| compound | space group | case | lab value | functional | remark | result |
|---|---|---|---|---|---|---|
| C14 TiZn2 | - | - | - | PBEsol | - | plasma energy (carriers by spin, majority) 1.7 eV; states at Fermi level (carriers by spin, majority) 0.16 per eV per atom; electron phonon coupling lambda (carriers by spin, majority) 0.22; transport electron phonon coupling (carriers by spin, majority) 0.22; plasma energy (carriers by spin, minority) 2.3 eV; states at Fermi level (carriers by spin, minority) 0.38 per eV per atom |
| BiPdSbO6 | P-31c, No. 163 | holes | - | HSE06 + SOC | - | highest power factor over relaxation time (300 K) 17 ×10¹⁰ W/(m K² s); highest power factor over relaxation time (600 K) 33 ×10¹⁰ W/(m K² s); highest power factor over relaxation time (900 K) 42 ×10¹⁰ W/(m K² s) |
| LaYGa2O6 | Pmc21 | - | - | HSE06 | - | electronic permittivity 4.18; refractive index 2.04; birefringence 0.021; reflectance below the gap 0.118; electronic polarisability 14.1 Å³ per formula unit |
| TiP2S6 | Fdd2 | - | - | r²SCAN | - | strongest Raman line 385 cm-1; strongest Raman line percent of area 20; strongest Raman line efficiency 1300 ×10⁻⁹ per cm per sr; total Raman efficiency 6500 ×10⁻⁹ per cm per sr; mean electronic permittivity 5.53 |
| nchwaningite (Mn2SiO3(OH)2·H2O) | - | - | - | r2SCAN+U+rVV10 and HSE06 | signs depend on the cell's orientation | piezoelectric stress coefficient (e15) 0.28 C/m²; piezoelectric stress coefficient (e24) 0.06 C/m²; piezoelectric stress coefficient (e31) 0.39 C/m²; piezoelectric stress coefficient (e32) 0.30 C/m²; piezoelectric stress coefficient (e33) 0.28 C/m² |
| TiS5 | Cmcm, No. 63 | - | - | r2SCAN + SOC | The undoped crystal's own electrons and holes change the coefficient by 10 μV/K or more up to 10¹⁹ per cm³ at 300 K, up to 10¹⁹ at 600 K and up to 10²⁰ at 900 K, and the second set's often at heavier doping and lower temperature too. Those values, of which some even have their sign reversed, hang on the gap, and on giving electrons and holes the same relaxation time. r2SCAN usually makes a gap too narrow. HSE06 gives these bands a gap of 0.06 eV | undoped Seebeck coefficient (a, 300 K) -25 μV/K; undoped Seebeck coefficient (a, 600 K) -40 μV/K; undoped Seebeck coefficient (a, 900 K) -39 μV/K; undoped Seebeck coefficient (b, 300 K) 4 μV/K; undoped Seebeck coefficient (b, 600 K) -39 μV/K; undoped Seebeck coefficient (b, 900 K) -176 μV/K |
| Al2SnO(BO3)2 | R32, No. 155 | electrons | - | HSE06 + SOC | - | Seebeck coefficient at 300 K (doping 1e+18 per cm³) -682 μV/K; Seebeck coefficient at 300 K (doping 1e+19 per cm³) -484 μV/K; Seebeck coefficient at 300 K (doping 1e+20 per cm³) -289 μV/K; Seebeck coefficient at 300 K (doping 1e+21 per cm³) -116 μV/K |
| Bi2TeSe2 | R3m | electrons | - | r2SCAN + SOC | The undoped crystal's own electrons and holes change the coefficient by 10 μV/K or more up to 10¹⁸ per cm³ at 300 K, up to 10¹⁹ at 600 K and up to 10²⁰ at 900 K, and the second set's often at heavier doping and lower temperature too. Those values hang on the gap, and on giving electrons and holes the same relaxation time. r2SCAN usually makes a gap too narrow. HSE06 gives these bands a gap of 0.06 eV | Seebeck coefficient at 300 K (doping 1e+18 per cm³) -127 μV/K; Seebeck coefficient at 300 K (doping 1e+19 per cm³) -103 μV/K; Seebeck coefficient at 300 K (doping 1e+20 per cm³) -52 μV/K |
| CrSeS | P63mc | - | - | r2SCAN+rVV10 | - | vibrational free energy (50 K) 43 meV/atom; vibrational free energy (100 K) 40 meV/atom; vibrational free energy (200 K) 27 meV/atom; vibrational free energy (298 K) 4 meV/atom; vibrational free energy (600 K) -107 meV/atom; vibrational free energy (1000 K) -313 meV/atom |
| CuO | P42/mmc | - | CuO (C2/c): linear thermal expansion coefficient 9.3 10⁻⁶/K (293 to 873 K) | r²SCAN | - | mean linear thermal expansion (200 K) 3.8 ppm/K; mean linear thermal expansion (300 K) 5.5 ppm/K; mean linear thermal expansion (400 K) 6.4 ppm/K; mean linear thermal expansion (500 K) 6.8 ppm/K; mean linear thermal expansion (700 K) 7.3 ppm/K; mean linear thermal expansion (1000 K) 7.5 ppm/K |
| α-CsReO4 | - | - | - | r²SCAN | has imaginary modes | most imaginary phonon frequency -49 cm-1; highest phonon frequency 1005 cm-1 |
| BeSiAsP | Cc, No. 9 | electrons | - | r2SCAN + SOC | - | Seebeck coefficient at 900 K (doping 1e+18 per cm³) -645 μV/K; Seebeck coefficient at 900 K (doping 1e+19 per cm³) -449 μV/K; Seebeck coefficient at 900 K (doping 1e+20 per cm³) -256 μV/K; Seebeck coefficient at 900 K (doping 1e+21 per cm³) -103 μV/K |
| InSe3 | P1, No. 1 | - | - | r2SCAN+rVV10 | - | mean phonon frequency (In) 118 cm-1; mean phonon frequency (Se) 135 cm-1 |
| Ag4SnP10 | R3m | electrons | - | r2SCAN + SOC | The undoped crystal's own electrons and holes change the coefficient by 10 μV/K or more up to 10¹⁹ per cm³ at 300 K, up to 10²⁰ at 600 K and up to 10²⁰ at 900 K, and the second set's often at heavier doping and lower temperature too. Those values, of which some even have their sign reversed, hang on the overlap, and on giving electrons and holes the same relaxation time. r2SCAN can close a real gap. HSE06 gives these bands no gap | Seebeck coefficient at 300 K (doping 1e+18 per cm³) 3 μV/K; Seebeck coefficient at 300 K (doping 1e+19 per cm³) 1 μV/K; Seebeck coefficient at 300 K (doping 1e+20 per cm³) -25 μV/K; Seebeck coefficient at 300 K (doping 1e+21 per cm³) -24 μV/K |
| AgCuVO4 | Pnma | - | - | r²SCAN | - | rms displacement at 298 K (Ag, a) 0.132 Å; rms displacement at 298 K (Ag, b) 0.112 Å; rms displacement at 298 K (Ag, c) 0.099 Å; rms displacement at 298 K (Cu, a) 0.096 Å; rms displacement at 298 K (Cu, b) 0.103 Å; rms displacement at 298 K (Cu, c) 0.105 Å |
| Ba2InTaO6 | Fm-3m | - | - | r²SCAN | - | highest polar longitudinal frequency 707 cm-1 |